DFT results

compound  space group  method  highest zone-centre line's slope with pressure [cm⁻¹ per GPa]  highest zone-centre line's Grüneisen parameter  highest Raman-active line's slope with pressure [cm⁻¹ per GPa]  least Grüneisen parameter of a zone-centre line above 50 cm⁻¹  bulk modulus under hydrostatic pressure [GPa]
orthorhombic CsH2PO2  Pnma  r2SCAN meta-GGA  26.77  0.12  26.77  -0.24  11